Simulation summary

Crystal  Symmetry  System  Theory  Remark  Result
Zn₂AuRu  P4/mmm, no. 123  neutral Ru-on-Au antisite defect (Ru_{Au}), 32-atom supercell, referenced to the pure elements  HSE  doubtful: it includes the strain energy of another functional's geometry  formation enthalpy 2.23 eV
Mo₅Ta₃  I4mm, no. 107  vanadium replacing Ta (next to 8 Mo and 6 Ta), on 1 of 12 sublattice sites  optPBE-vdW  doubtful: it includes the strain energy of another functional's geometry  energy of substitution 0.25 eV
ordered Ta₀.₇₅Nb₀.₂₅W₂  P3m1, no. 156  -  r²SCAN  -  a-axis length 4.536 angstrom; cell parameter along the c axis 11.08 angstrom
ordered Ta₀.₂₅Nb₀.₇₅Mo  Pmmm, no. 47  Pb replacing Mo (Pb_{Mo}) (next to 4 Nb and 4 Ta), on 1 of 16 sublattice sites  GGA-PBEsol  -  energy of substitution 1.81 eV
Pt₂Rh  I4₁/amd, no. 141  -  TM  doubtful: it includes the strain energy of another functional's geometry  formation energy from the elements -0.01 eV atom⁻¹
rubidium aluminate  I4̄2d, no. 122  (110)-oriented surface, 11.9 Å thin film  HSE12s  -  E_vac − E_CBM 1.23 eV
TaWN  P31m  S substituting for N (site 2 of 2), 1 in 9  r²SCAN  -  a-axis length 5.331 angstrom; cell parameter along the c axis 4.821 angstrom; ⟨d⟩ from the doped site to its 6 NNs 2.393 angstrom; atomic volume change ΔΩ/Ω0 3.191 %
Zn₂CdMgSe₄  Cm, no. 8  (010)-oriented surface, 8.2 Å thin film  LDA  -  E_vac − E_CBM 4.14 eV
GeSi₃C₃Sn  P3m1, no. 156  -  WC  -  DOS within ~0.4 eV of EF 0.129 states/eV per atom
CoTa₂Ti₂  I4/mmm, no. 139  neutral Ti-on-Ta antisite defect (Ti_{Ta}), 25 atoms/cell  GGA-PBEsol  doubtful  total magnetic moment per cell 1.111 Bohr magnetons
RhPt4  -  (110) film, about 9 Å thick ({210} on the underlying cubic axes)  HLE17  -  DOS within ~0.2 eV of EF 1.741 states/eV per atom
FeCa₂SbO₆  P2₁/c, no. 14  neutral He at an interstitial site (Heᵢ), 40-atom supercell, referenced to the pure elements  HSE  not the ground state  formation enthalpy 1.80 eV